Calculated properties

We ran r2SCAN with semicore states on a Ga atom (bonded to 4 O at 1.83 to 1.87 Å) (the highest in coupling of 3 such) in a-Ga-Zn-O (cation ratio Ga:Zn = 5:1) (defect-free, quenched sample 4) (remark: such values missed their lab check; a learned potential made the glass) and found that its C_Q(⁷¹Ga) is 15.8 MHz.
When a Ga atom (bonded to 4 O; 3.34 Å from the defect) at an O vacancy (charge +2; the missing O was bonded to 2 In and 1 Ga; nearest metals In at 2.2 Å, Ga at 2.8 Å, In at 3.0 Å, Zn at 3.2 Å and Ga at 3.3 Å) in non-crystalline In–Ga–Zn oxide with [In]:[Ga]:[Zn] = 1:3:2 is calculated with LAK on r2SCAN geometries (remark: such values missed their lab check; a learned potential made the glass), the C_Q(⁷¹Ga) is 14.4 MHz.
We ran r2SCAN on a Ga atom (bonded to 5 O; 2.40 Å from the defect) at interstitial H (charge +1; as a hydroxyl; nearest metals Ga at 2.4 Å, Zn at 2.5 Å, Ga at 2.6 Å, Ga at 3.0 Å and Ga at 3.1 Å) in a-Ga-Zn-O (cation ratio Ga:Zn = 2:1) (remark: such values missed their lab check; a learned potential made the glass) and found that its C_Q(⁷¹Ga) is -18.8 MHz and its quadrupolar asymmetry parameter ηQ is 0.48.
We ran LAK on r2SCAN geometries on a Ga atom (with a share of the trapped electrons; neighbours O at 1.91, 1.95 and 1.95 Å; nearest metal Ga at 2.48 Å; 4.45 Å from the defect) at an O vacancy holding one H (charge -1; as H on metal; the missing O was bonded to 1 In and 3 Ga; nearest metals Ga at 1.8 Å, Ga at 2.0 Å, In at 2.5 Å, Ga at 2.5 Å and Ga at 3.1 Å) in non-crystalline In–Ga–Zn oxide with [In]:[Ga]:[Zn] = 1:4:1 (remark: such values missed their lab check; a learned potential made the glass; metals trap two of the electrons, and in HSE06 such forms are almost never as stable as charge +1) and found that its C_Q(⁷¹Ga) is -27.4 MHz and its quadrupolar asymmetry parameter ηQ is 0.49.
When a Ga atom (bonded to 4 O; to 5 O without the defect; 2.06 Å from the defect) at an O vacancy (charge +2; the missing O was bonded to 2 In, 1 Ga and 1 Zn; nearest metals Ga at 2.1 Å, Zn at 2.4 Å, In at 2.4 Å, In at 2.7 Å and Ga at 3.0 Å) in non-crystalline In–Ga–Zn oxide with [In]:[Ga]:[Zn] = 2:1:2 is calculated with HSE06 on r2SCAN geometries (remark: such values missed their lab check; a learned potential made the glass; includes a lasting rearrangement of the glass), the C_Q(⁷¹Ga) is -22.2 MHz.
We ran HSE06 on r2SCAN geometries on a Ga atom (bonded to 4 O; 3.80 Å from the defect) at interstitial H (charge -1; as H on metal; nearest metals Zn at 1.6 Å, Zn at 2.0 Å, Zn at 3.2 Å, Ga at 3.2 Å and Zn at 3.5 Å) in a-Ga-Zn-O (cation ratio Ga:Zn = 1:1) (remark: such values missed their lab check; a learned potential made the glass; usually not the lowest form at this charge) and found that its C_Q(⁷¹Ga) is -11.8 MHz.
When a Ga atom (bonded to 5 O at 1.84 to 2.09 Å) in amorphous Ga2O3 (defect-free, quenched sample 6) is calculated with LAK on r2SCAN geometries (remark: such values missed their lab check; a learned potential made the glass), the C_Q(⁷¹Ga) is 9.0 MHz.
When a Ga atom (bonded to 5 O at 1.88 to 1.99 Å) in amorphous In-Ga oxide (In:Ga = 1:5) (defect-free, quenched sample 8) is calculated with LAK on r2SCAN geometries (remark: such values missed their lab check; a learned potential made the glass), the C_Q(⁷¹Ga) is 29.5 MHz.
We ran LAK on r2SCAN geometries on a Ga atom (bonded to 4 O; 3.43 Å from the defect) at an O vacancy holding one H (charge +1; as H on metal; the missing O was bonded to 2 Ga and 1 Zn; nearest metals Ga at 1.7 Å, Ga at 1.7 Å, Zn at 2.6 Å, Ga at 3.5 Å and Zn at 3.5 Å) in non-crystalline In–Ga–Zn oxide with [In]:[Ga]:[Zn] = 2:3:1 (remark: such values missed their lab check; a learned potential made the glass; includes a lasting rearrangement of the glass) and found that its C_Q(⁷¹Ga) is 13.0 MHz.
When a Ga atom (bonded to 4 O at 1.79 to 1.90 Å) in amorphous In-Ga-Zn oxide (In:Ga:Zn = 3:2:1) (defect-free, quenched sample 4) is calculated with r2SCAN with semicore states (remark: such values missed their lab check; a learned potential made the glass), the C_Q(⁷¹Ga) is 23.9 MHz.
We ran r2SCAN on a Ga atom (neighbours O at 1.82, 1.84 and 1.86 Å; H at 1.68 Å; nearest metal Zn at 2.77 Å; 1.68 Å from the defect) at an O vacancy with one H 4.0 Å away (charge -1; as H on metal; the missing O was bonded to 1 Ga and 2 Zn; the metals nearest to the vacant site are Zn at 1.4 Å, Zn at 1.7 Å, Ga at 2.1 Å, Ga at 3.1 Å and Zn at 3.2 Å) in amorphous Ga-Zn oxide (Ga:Zn = 1:2) (remark: such values missed their lab check; a learned potential made the glass; metals trap two of the electrons, and in HSE06 such forms are almost never as stable as charge +1) and found that its C_Q(⁷¹Ga) is -11.6 MHz and its quadrupolar asymmetry parameter ηQ is 0.71.
When a Ga atom (bonded to 4 O; 3.56 Å from the defect) at an O vacancy (charge +2; the missing O was bonded to 2 Ga and 1 Zn; nearest metals Ga at 1.4 Å, Zn at 2.2 Å, Ga at 2.5 Å, Zn at 2.7 Å and Zn at 2.8 Å) in non-crystalline In–Ga–Zn oxide with [In]:[Ga]:[Zn] = 2:1:3 is calculated with LAK on r2SCAN geometries (remark: such values missed their lab check; a learned potential made the glass; includes a lasting rearrangement of the glass), the C_Q(⁷¹Ga) is 20.6 MHz.
When a Ga atom (bonded to 4 O at 1.84 to 1.87 Å) in non-crystalline In–Ga–Zn oxide with [In]:[Ga]:[Zn] = 4:1:1 (defect-free, quenched sample 7) is calculated with r2SCAN with semicore states (remark: such values missed their lab check; a learned potential made the glass), the C_Q(⁷¹Ga) is -19.8 MHz.
When a Ga atom (bonded to 4 O at 1.81 to 1.87 Å) (the 3rd highest in coupling of 3 such) in a-Ga-Zn-O (cation ratio Ga:Zn = 1:5) (defect-free, quenched sample 6) is calculated with r2SCAN with semicore states (remark: such values missed their lab check; a learned potential made the glass), the C_Q(⁷¹Ga) is -16.6 MHz.
We ran LAK on r2SCAN geometries on a Ga atom (bonded to 4 O; to 5 O without the defect; 2.38 Å from the defect) at an O vacancy (charge 0; the missing O was bonded to 1 In, 1 Ga and 2 Zn; nearest metals Zn at 1.6 Å, Zn at 1.7 Å, In at 2.2 Å, Ga at 2.4 Å and Zn at 2.8 Å) in non-crystalline In–Ga–Zn oxide with [In]:[Ga]:[Zn] = 1:3:6 (remark: such values missed their lab check; a learned potential made the glass) and found that its C_Q(⁷¹Ga) is 33.1 MHz.
When a Ga atom (bonded to 4 O; 2.90 Å from the defect) at an O vacancy holding one H (charge +1; as H on metal; the missing O was bonded to 1 In and 2 Ga; nearest metals Ga at 1.9 Å, In at 2.2 Å, Ga at 2.3 Å, Ga at 3.1 Å and Ga at 3.7 Å) in amorphous In-Ga oxide (In:Ga = 1:2) is calculated with HSE06 on r2SCAN geometries (remark: such values missed their lab check; a learned potential made the glass), the C_Q(⁷¹Ga) is -6.9 MHz.
We ran r2SCAN with semicore states on a Ga atom (bonded to 4 O at 1.83 to 1.89 Å) in amorphous In-Ga oxide (In:Ga = 1:1) (defect-free, quenched sample 7) (remark: such values missed their lab check; a learned potential made the glass) and found that its C_Q(⁷¹Ga) is 15.6 MHz.
We ran r2SCAN on a Ga atom (bonded to 4 O; 3.13 Å from the defect) at an O vacancy holding two H (charge 0; as two H on metals; the missing O was bonded to 2 Ga and 1 Zn; nearest metals Ga at 1.7 Å, Zn at 2.6 Å, Ga at 2.6 Å, Ga at 3.1 Å and Ga at 3.1 Å) in non-crystalline In–Ga–Zn oxide with [In]:[Ga]:[Zn] = 1:2:1 (remark: such values missed their lab check; a learned potential made the glass; includes a lasting rearrangement of the glass) and found that its C_Q(⁷¹Ga) is 8.0 MHz and its quadrupolar asymmetry parameter ηQ is 0.07.
We ran LAK on r2SCAN geometries on a Ga atom (bonded to 5 O at 1.87 to 2.02 Å) in a-In-Ga-O (cation ratio In:Ga = 3:1) (defect-free, quenched sample 6) (remark: such values missed their lab check; a learned potential made the glass) and found that its C_Q(⁷¹Ga) is -14.3 MHz.
When a Ga atom (bonded to 5 O; 2.84 Å from the defect) at an O vacancy holding one H (charge +1; as H on metal; the missing O was bonded to 2 In and 2 Ga; nearest metals In at 1.9 Å, Ga at 2.0 Å, In at 2.1 Å, Ga at 2.9 Å and Ga at 3.6 Å) in a-In-Ga-O (cation ratio In:Ga = 2:1) is calculated with r2SCAN (remark: such values missed their lab check; a learned potential made the glass; includes a lasting rearrangement of the glass; the sign means little, as η is near 1), the C_Q(⁷¹Ga) is -17.9 MHz and the quadrupolar asymmetry parameter ηQ is 1.